DFT results

With detailed balance with unit sticking on rev-vdW-DF2, we obtain for CF4 adsorbed on Co(0001) (remark: this method missed its lab check on binding energies) a log₁₀ of the desorption rate coefficient in s⁻¹ at 200 °C of 13.5, a log₁₀ of the desorption rate coefficient in s⁻¹ at 300 °C of 13.6 and a log₁₀ of the desorption rate coefficient in s⁻¹ at 400 °C of 13.6.